We ran DFT (r2SCAN) on Al2Fe15Zr2 (space group R-3m) and found that its main component Vzz of the EFG tensor at Zr is 6.65 ×10²¹ V/m², its EFG asymmetry parameter η at the Zr site is 0.00, its size of the Zr NMR quadrupolar coupling CQ is 28.3 MHz, its highest NQR transition frequency for Zr is 8.49 MHz, its main component Vzz of the EFG tensor at Al is 0.98 ×10²¹ V/m² and its EFG asymmetry parameter η at the Al site is 0.00.
When CaSbAsO6 (space group P-31c) is calculated with DFT (r2SCAN), the main component Vzz of the EFG tensor at Ca is -1.56 ×10²¹ V/m², the EFG asymmetry parameter η at the Ca site is 0.00, the size of the Ca NMR quadrupolar coupling CQ is 1.54 MHz, the highest NQR transition frequency for Ca is 0.329 MHz, the main component Vzz of the EFG tensor at Sb is 5.86 ×10²¹ V/m² and the EFG asymmetry parameter η at the Sb site is 0.00.
We ran DFT (r2SCAN) on BiPtSb (space group P213) and found that its main component Vzz of the EFG tensor at Bi is 13.6 ×10²¹ V/m², its EFG asymmetry parameter η at the Bi site is 0.00, its size of the Bi NMR quadrupolar coupling CQ is 139 MHz, its highest NQR transition frequency for Bi is 23.1 MHz, its main component Vzz of the EFG tensor at Sb is 3.62 ×10²¹ V/m² and its EFG asymmetry parameter η at the Sb site is 0.00.
When Fe9NbTa2 (space group R-3m) is calculated with DFT (r2SCAN), the main component Vzz of the EFG tensor at Ta is 7.72 ×10²¹ V/m², the EFG asymmetry parameter η at the Ta site is 0.00, the size of the Ta NMR quadrupolar coupling CQ is 592 MHz, the highest NQR transition frequency for Ta is 127 MHz, the main component Vzz of the EFG tensor at Nb is 7.42 ×10²¹ V/m² and the EFG asymmetry parameter η at the Nb site is 0.00.
We ran DFT (r2SCAN) on Be8Na5KO11 (space group P-1) and found that its main component Vzz of the EFG tensor at K is 3.09 ×10²¹ V/m², its EFG asymmetry parameter η at the K site is 0.59, its size of the K NMR quadrupolar coupling CQ is 4.51 MHz and its highest NQR transition frequency for K is 2.38 MHz.
We ran DFT (r2SCAN) on TiHfCN (space group R3m) and found that its main component Vzz of the EFG tensor at Hf is 1.43 ×10²¹ V/m², its EFG asymmetry parameter η at the Hf site is 0.00, its size of the Hf NMR quadrupolar coupling CQ is 117 MHz, its highest NQR transition frequency for Hf is 25.0 MHz, its main component Vzz of the EFG tensor at Ti is -0.07 ×10²¹ V/m² and its EFG asymmetry parameter η at the Ti site is 0.00.
We ran DFT (r2SCAN) on CuRu6Nb5 (space group Immm) and found that its main component Vzz of the EFG tensor at Cu is 0.14 ×10²¹ V/m², its EFG asymmetry parameter η at the Cu site is 0.90, its size of the Cu NMR quadrupolar coupling CQ is 0.725 MHz and its highest NQR transition frequency for Cu is 0.408 MHz.
We ran DFT (r2SCAN) on Mg6Ga5Ge (space group Cmmm) and found that its main component Vzz of the EFG tensor at Ge is -6.58 ×10²¹ V/m², its EFG asymmetry parameter η at the Ge site is 0.30, its size of the Ge NMR quadrupolar coupling CQ is 31.2 MHz and its highest NQR transition frequency for Ge is 5.16 MHz.
We ran r2SCAN+rVV10 on PaCs3Se8 (space group I-42m) and found that its main component Vzz of the EFG tensor at Pa is -20.6 ×10²¹ V/m² and its EFG asymmetry parameter η at the Pa site is 0.00.
We ran r2SCAN+rVV10 on Pb5SrS6 (space group C2/m) and found that its main component Vzz of the EFG tensor at Sr is 0.049 ×10²¹ V/m², its EFG asymmetry parameter η at the Sr site is 0.82, its size of the Sr NMR quadrupolar coupling CQ is 0.362 MHz and its highest NQR transition frequency for Sr is 0.057 MHz.
We ran DFT (r2SCAN) on CuNiGdSi2 (space group I-4m2) and found that its main component Vzz of the EFG tensor at Si is 1.82 ×10²¹ V/m² and its EFG asymmetry parameter η at the Si site is 0.52.
When VCdTlF6 (space group Imma) is calculated with r2SCAN+U, the main component Vzz of the EFG tensor at Tl is -4.93 ×10²¹ V/m², the EFG asymmetry parameter η at the Tl site is 0.03, the main component Vzz of the EFG tensor at Cd is -12.1 ×10²¹ V/m², the EFG asymmetry parameter η at the Cd site is 0.70, the main component Vzz of the EFG tensor at V is -7.50 ×10²¹ V/m² and the EFG asymmetry parameter η at the V site is 0.13.
We ran DFT (r2SCAN) on MgCuLaS3 (space group P21/m) and found that its main component Vzz of the EFG tensor at La is 6.87 ×10²¹ V/m², its EFG asymmetry parameter η at the La site is 0.60, its size of the La NMR quadrupolar coupling CQ is 34.2 MHz, its highest NQR transition frequency for La is 7.06 MHz, its main component Vzz of the EFG tensor at Cu is 0.73 ×10²¹ V/m² and its EFG asymmetry parameter η at the Cu site is 0.22.
We ran r2SCAN+U on Co3B7O13Cl (space group R3c) and found that its main component Vzz of the EFG tensor at Co is 9.38 ×10²¹ V/m², its EFG asymmetry parameter η at the Co site is 0.54, its size of the Co NMR quadrupolar coupling CQ is 95.2 MHz, its highest NQR transition frequency for Co is 19.8 MHz, its main component Vzz of the EFG tensor at Cl is -2.29 ×10²¹ V/m² and its EFG asymmetry parameter η at the Cl site is 0.02.
When TiU2K2Se6 (space group C2/m) is calculated with r2SCAN+rVV10, the main component Vzz of the EFG tensor at K is -1.56 ×10²¹ V/m², the EFG asymmetry parameter η at the K site is 0.11, the size of the K NMR quadrupolar coupling CQ is 2.27 MHz, the highest NQR transition frequency for K is 1.14 MHz, the main component Vzz of the EFG tensor at Ti is 1.29 ×10²¹ V/m² and the EFG asymmetry parameter η at the Ti site is 0.15.
When ZnPt2Y4 (space group R-3m) is calculated with DFT (r2SCAN), the main component Vzz of the EFG tensor at Zn is 0.06 ×10²¹ V/m², the EFG asymmetry parameter η at the Zn site is 0.00, the size of the Zn NMR quadrupolar coupling CQ is 0.167 MHz and the highest NQR transition frequency for Zn is 0.050 MHz.
When Mg2Rb2SeS2 (space group C2/m) is calculated with r2SCAN+rVV10, the main component Vzz of the EFG tensor at Rb is 6.10 ×10²¹ V/m², the EFG asymmetry parameter η at the Rb site is 0.56, the size of the Rb NMR quadrupolar coupling CQ is 19.7 MHz, the highest NQR transition frequency for Rb is 10.3 MHz, the main component Vzz of the EFG tensor at Mg is 0.72 ×10²¹ V/m² and the EFG asymmetry parameter η at the Mg site is 0.62.
When C18H20CuN2O4 (space group P-1) is calculated with r2SCAN+rVV10, the main component Vzz of the EFG tensor at N is 9.20 ×10²¹ V/m², the EFG asymmetry parameter η at the N site is 0.45, the size of the N NMR quadrupolar coupling CQ is 4.55 MHz, the highest NQR transition frequency for N is 3.92 MHz, the main component Vzz of the EFG tensor at Cu is 3.65 ×10²¹ V/m² and the EFG asymmetry parameter η at the Cu site is 0.99.
When NiP5O14 (space group P21/c) is calculated with r2SCAN+U, the main component Vzz of the EFG tensor at Ni is -2.16 ×10²¹ V/m², the EFG asymmetry parameter η at the Ni site is 0.15, the size of the Ni NMR quadrupolar coupling CQ is 8.45 MHz and the highest NQR transition frequency for Ni is 4.24 MHz.
When Al2InAu2 (space group P63/mmc) is calculated with DFT (r2SCAN), the main component Vzz of the EFG tensor at In is 5.27 ×10²¹ V/m², the EFG asymmetry parameter η at the In site is 0.00, the size of the In NMR quadrupolar coupling CQ is 98.5 MHz, the highest NQR transition frequency for In is 16.4 MHz, the main component Vzz of the EFG tensor at Al is -0.85 ×10²¹ V/m² and the EFG asymmetry parameter η at the Al site is 0.00.
We ran DFT (r2SCAN) on GaZnV4N2 (space group P-6m2) and found that its main component Vzz of the EFG tensor at Zn is -7.78 ×10²¹ V/m², its EFG asymmetry parameter η at the Zn site is 0.06, its size of the Zn NMR quadrupolar coupling CQ is 22.9 MHz, its highest NQR transition frequency for Zn is 6.88 MHz, its main component Vzz of the EFG tensor at Ga is -13.4 ×10²¹ V/m² and its EFG asymmetry parameter η at the Ga site is 0.07.
We ran DFT (r2SCAN) on Tl2Na (space group I4/mmm) and found that its main component Vzz of the EFG tensor at Na is -0.06 ×10²¹ V/m², its EFG asymmetry parameter η at the Na site is 0.00, its size of the Na NMR quadrupolar coupling CQ is 0.153 MHz, its highest NQR transition frequency for Na is 0.076 MHz, its main component Vzz of the EFG tensor at Tl is -3.95 ×10²¹ V/m² and its EFG asymmetry parameter η at the Tl site is 0.00.
We ran DFT (r2SCAN) on Al12PtLa4 (space group Im-3m) and found that its main component Vzz of the EFG tensor at La is 6.32 ×10²¹ V/m², its EFG asymmetry parameter η at the La site is 0.00, its size of the La NMR quadrupolar coupling CQ is 31.5 MHz, its highest NQR transition frequency for La is 6.75 MHz and its main component Vzz of the EFG tensor at Pt is 0.00 ×10²¹ V/m².
We ran DFT (r2SCAN) on Al3Zn2Ag7 (space group P2/m) and found that its main component Vzz of the EFG tensor at Zn is -3.13 ×10²¹ V/m², its EFG asymmetry parameter η at the Zn site is 0.73, its size of the Zn NMR quadrupolar coupling CQ is 9.23 MHz and its highest NQR transition frequency for Zn is 2.55 MHz.
When W4Hf9S (space group P63/mmc) is calculated with DFT (r2SCAN), the main component Vzz of the EFG tensor at S is -2.65 ×10²¹ V/m², the EFG asymmetry parameter η at the S site is 0.00, the size of the S NMR quadrupolar coupling CQ is 4.44 MHz and the highest NQR transition frequency for S is 2.22 MHz.
We ran DFT (r2SCAN) on Zn2Rb2Cs4O5 (space group C2/m) and found that its main component Vzz of the EFG tensor at Rb is -4.20 ×10²¹ V/m², its EFG asymmetry parameter η at the Rb site is 0.51, its size of the Rb NMR quadrupolar coupling CQ is 13.6 MHz, its highest NQR transition frequency for Rb is 7.07 MHz, its main component Vzz of the EFG tensor at Zn is 19.9 ×10²¹ V/m² and its EFG asymmetry parameter η at the Zn site is 0.22.
When RbAgGa2Cl8 (space group P-3) is calculated with r2SCAN+rVV10, the main component Vzz of the EFG tensor at Ga is -0.033 ×10²¹ V/m², the EFG asymmetry parameter η at the Ga site is 0.00, the size of the Ga NMR quadrupolar coupling CQ is 0.138 MHz and the highest NQR transition frequency for Ga is 0.069 MHz.
We ran DFT (r2SCAN) on breathing pyrochlore Cr4GaCuS8 and found that its main component Vzz of the EFG tensor at Cu is 0.029 ×10²¹ V/m², its EFG asymmetry parameter η at the Cu site is 0.00, its size of the Cu NMR quadrupolar coupling CQ is 0.152 MHz, its highest NQR transition frequency for Cu is 0.076 MHz, its main component Vzz of the EFG tensor at Ga is 0.21 ×10²¹ V/m² and its EFG asymmetry parameter η at the Ga site is 0.00.
When C26H24Cl2FeN8O10S2 (space group P-1) is calculated with r2SCAN+rVV10, the main component Vzz of the EFG tensor at Fe is 7.02 ×10²¹ V/m², the EFG asymmetry parameter η at the Fe site is 0.37, the main component Vzz of the EFG tensor at S is 15.2 ×10²¹ V/m², the EFG asymmetry parameter η at the S site is 0.52, the size of the S NMR quadrupolar coupling CQ is 25.5 MHz and the highest NQR transition frequency for S is 13.3 MHz.
We ran DFT (r2SCAN) on VUTlO6 (space group C2) and found that its main component Vzz of the EFG tensor at Tl is -5.57 ×10²¹ V/m², its EFG asymmetry parameter η at the Tl site is 0.13, its main component Vzz of the EFG tensor at U is 76.0 ×10²¹ V/m², its EFG asymmetry parameter η at the U site is 0.65, its main component Vzz of the EFG tensor at V is 5.69 ×10²¹ V/m² and its EFG asymmetry parameter η at the V site is 0.53.
We ran DFT (r2SCAN) on MgCuSi2P4 (space group I-4) and found that its main component Vzz of the EFG tensor at Mg is 0.86 ×10²¹ V/m², its EFG asymmetry parameter η at the Mg site is 0.00, its size of the Mg NMR quadrupolar coupling CQ is 4.13 MHz, its highest NQR transition frequency for Mg is 1.24 MHz, its main component Vzz of the EFG tensor at Cu is -0.58 ×10²¹ V/m² and its EFG asymmetry parameter η at the Cu site is 0.00.
When Al4NbTi5 (space group P4/mmm) is calculated with DFT (r2SCAN), the main component Vzz of the EFG tensor at Nb is 2.55 ×10²¹ V/m², the EFG asymmetry parameter η at the Nb site is 0.00, the size of the Nb NMR quadrupolar coupling CQ is 19.7 MHz and the highest NQR transition frequency for Nb is 3.28 MHz.